ordered MoIn0.5Ga0.5O4 (Imm2, No. 44) by DFT (r2SCAN) → average volume per atom 11 A^3/atom
Cl10H6Pb4Si4 (P-1, No. 2) by HSE06+D3 → average volume per atom 28 A^3/atom
Co2RuTa (P4/mmm, No. 123), +1.2% uniaxial strain along [100] by DFT (PBEsol) → average volume per atom 13 A^3/atom
CdSrSc4O8 (P-31m) by hybrid DFT (HSE06) → average volume per atom 16 A^3/atom